Computed values

the L12 Pd$_3$Co (111) surface (6.7-Å-thick slab) was studied in AM05, where its total magnetic moment per atom equals 0.8 Bohr magnetons per atom.
the Fe$_2$AsI (11$\bar{2}$0) surface (P$\bar{6}$m2) (3.7-Å-thick slab) was studied in DFT (PBEsol), where its total magnetic moment per atom equals 1.2 Bohr magnetons per atom.